Computed values

r2SCAN meta-GGA run on Cu5ScO4 (space group P2/c, No. 13) finished: theoretical minimum direct band gap = 0.88 eV
r²SCAN+U run on KCu2FeV2O9 (space group Cmcm, No. 63) finished: theoretical minimum direct band gap = 1.29 eV
r²SCAN+rVV10 run on SnMoO5 (space group I-4m2, No. 119) finished: theoretical minimum direct band gap = 3.10 eV
HSE06 hybrid DFT run on SrCd2O3 (space group Immm) finished: theoretical minimum direct band gap = 2.02 eV
HSE06 hybrid DFT run on Mg2Os2O7 (space group I4122) finished: theoretical minimum direct band gap = 1.89 eV
r2SCAN meta-GGA run on Sr2Gd2O5 (space group Cmcm) finished: theoretical minimum direct band gap = 3.66 eV
r²SCAN+rVV10 run on (ClOF3)(ClF3) (space group P212121, No. 19) finished: theoretical minimum direct band gap = 3.39 eV
r²SCAN+rVV10 run on Ga2SiS5 (space group Cmc21, No. 36) finished: theoretical minimum direct band gap = 2.60 eV
HSE06 hybrid DFT run on CrSi2N4 (space group Fd-3m, No. 227) finished: theoretical minimum direct band gap = 2.35 eV
r²SCAN+U run on FeO3 (space group I222, No. 23) finished: theoretical minimum direct band gap = 2.15 eV
r2SCAN meta-GGA run on Ag3VO4 (space group P212121) finished: theoretical minimum direct band gap = 1.51 eV
HSE06 hybrid DFT run on LiO2 (space group Cccm) finished: theoretical minimum direct band gap = 2.80 eV
HSE06 hybrid DFT run on AlSnF7 (space group Imma, No. 74) finished: theoretical minimum direct band gap = 7.41 eV
HSE06 hybrid DFT run on Ge2O3(TeO3) (space group P31m, No. 157) finished: theoretical minimum direct band gap = 3.34 eV
HSE06 hybrid DFT run on Al12W5O33 (space group C2/m, No. 12) finished: theoretical minimum direct band gap = 1.85 eV, theoretical band gap in the presence of spin-orbit coupling = 1.84 eV
HSE06 hybrid DFT run on rock-salt LiF finished: theoretical minimum direct band gap = 11.67 eV; vs measured: band gap 13.6 eV (NaCl structure)
r²SCAN+U+rVV10 run on Mn2SiO4 (space group Fddd, No. 70) finished: theoretical minimum direct band gap = 2.68 eV
r2SCAN meta-GGA run on Th3P4-type Hf3N4 finished: theoretical minimum direct band gap = 1.36 eV; vs measured: band gap 1.8 eV (cubic (c-Hf3N4))
HSE06 hybrid DFT run on Re3SiAs6 (space group I4/mmm, No. 139) finished: theoretical minimum direct band gap = 0.69 eV, theoretical band gap in the presence of spin-orbit coupling = 0.51 eV
r2SCAN meta-GGA run on PtAu2O5 (space group P-1, No. 2) finished: theoretical minimum direct band gap = 0.66 eV
HSE06 hybrid DFT run on Co2O(PO4) (space group C2/c, No. 15) finished: theoretical minimum direct band gap = 2.07 eV
r2SCAN meta-GGA run on Ge2SiO6 (space group P-421m) finished: theoretical minimum direct band gap = 3.30 eV
HSE06 hybrid DFT run on La2Th4O11 (space group Cm, No. 8) finished: theoretical minimum direct band gap = 5.17 eV
r²SCAN+U run on Mn2CrWO6 (space group P1, No. 1) finished: theoretical minimum direct band gap = 1.76 eV